DFT results

| Compound | System | Method | Remark | Result |
|---|---|---|---|---|
| interstitial B at the Σ7 (321)[-111] symmetric tilt grain boundary in CsCl-type RuAl | 1.0 solute atoms per nm² | r2SCAN | not checked against measurements | energy of segregation from the same kind of site in bulk RuAl to the most stable site (negative if bound) -1.48 eV |
| surface reaction CCHCHC(C)CHC_ads → CCHCHCCHC_ads + C_ads over Ru(0001) | - | rev-vdW-DF2 | this method missed its lab check | reaction barrier measured from the adsorbed reactant 0.99 eV |
| zinc-blende ZnS(110), with one H2S for each top Zn, a third of them split into SH and H | adsorbed product of the step S-H* + SiMe3(NMe2) → S-SiMe3* + HNMe2, coverage 0.82 per nm² | r2SCAN on r2SCAN+rVV10 geometries | the surface is metastable, as it has a lower form; the product may have lower forms | ΔE_vac relative to the adsorbate-free surface -0.40 eV |
| first transition state in the aqueous cleavage of the Si-Si bond of Si(SiH3)(SnH3)(OH)-SiH3 (a cluster model of SiGeSn) by water | 3 further explicit waters, in pure water, direct path with no adduct; at this point: Si-O forms, Si-Si breaks and H transfer | B3LYP-D4/C-PCM | - | d(Si–Si) for the bond to the leaving group 3.525 Å; abs(ν_imag) 46 cm-1; Si-O distance (forming bond) 1.688 Å; bond angle between the attacking and departing groups 172 ° |
| silanol-terminated SiO₂ (α-cristobalite, (101) face) with 4.9 single ≡Si–OH sites per nm² | Br atom (in Br2HHfS; bonded to Hf; one of 2 alike) of the adsorbed product of the step O-HfBr3* + H2S → O-HfBr2(SH)* + HBr (earlier: HfBr4 binds at O-H and loses Br as HBr), coverage 0.61 per nm² | PBEsol ΔSCF on r2SCAN+rVV10 geometries | not checked against measurements; the product may have lower forms | Br 3d5/2 BE shift (reference: Br attached to Hf in HfBr₄ vapor) -1.31 eV |
| acetone adsorbed on TiN(111), with a full layer of NH in the places of the next N | coverage 1.08 per nm², intact | r2SCAN+rVV10 | an idealized termination | minimum nonbonded H(ads)···H(surf) distance 2.10 Å |
| bare (110) face of molybdenum | reaction MoO2Cl2 → MoO2Cl* + Cl* at a full inhibitor layer of ethanethiol (bound by EtSH → C2H5S* + ½ H2; 5.9 per nm²), less one molecule per cell,, 1.54 nm² cell, gas at 10 Pa | transition-state theory on r2SCAN+rVV10 | not checked against measurements; from a constrained structure, not a true saddle; the adsorbed precursor is ionized, so this holds only at about one per cell; the rate leaves out the wait in a deeper state, so may be far too fast; the top may be a constrained point on the way into the layer; with estimated vibrations | log₁₀ of the net reaction rate per surface site (s⁻¹) at 250 °C, side reactions ignored 4.2; log₁₀ of the net reaction rate per surface site (s⁻¹) at 400 °C, side reactions ignored 4.2; log₁₀ of the net reaction rate per surface site (s⁻¹) at 550 °C, side reactions ignored 4.1 |
| XeF₂ adsorbed on fluorinated monoclinic HfO₂(001) with 7.6 bridging F per nm² | coverage 0.95 per nm², reacted: split into Xe (unbound) and 2 × F (on Hf), 2 Xe-F bonds opened | ωB97M-V//r2SCAN+rVV10 | not checked against measurements; one of several forms of this termination; the surface is metastable, as it has a lower form; other products may be lower | adsorption energy with surface reaction, referenced to the gas-phase molecule (exothermic negative) -1.54 eV |